Simulation summary

[DD-RSH-CAM] In3AlAs4 in #215, vanadium dopant on an indium site, an ordered alloy (remark: spin-orbit coupling matters here, and is left out; less sure for a partly filled d or f shell; this method missed its lab check): (-1/0) level relative to the valence band maximum = 1.00 eV, (-1/0) level's depth below the conduction band minimum = 0.15 eV